When the Va_Al-Zn_Al complex in wurtzite AlN (total magnetic moment 2 μB for q = 0 and 3 μB for q = -1) is calculated with r2SCAN meta-GGA (remark: the spin is unsure; may be a broken-symmetry spin state; such energies were too low in their lab check), the vertical optical emission energy, conduction band to defect, charge 0 before capture is 3.61 eV, the vertical optical transition energy for electron ionization at q = -1 is 4.42 eV, the photon energy of vertical emission on hole capture at charge -1, if radiative is 0.48 eV and the vertical photoionization energy for hole emission from charge state 0 is 1.29 eV.

We ran HISS on the Hᵢ-Ge_Si complex in alpha-quartz SiO₂ in P3₂21, no. 154 (total magnetic moment 0 μB for q = +1 and 1 μB for q = 0) (remark: it has rearranged away from the named sites; one charge is never the lowest (negative U); such values missed their lab check) and found that its vertical optical emission energy, conduction band to defect, charge +1 before capture is 0.41 eV, its vertical optical transition energy for electron ionization at q = 0 is 6.67 eV, its photon energy of vertical emission on hole capture at charge 0, if radiative is 2.30 eV and its vertical photoionization energy for hole emission from charge state +1 is 8.56 eV.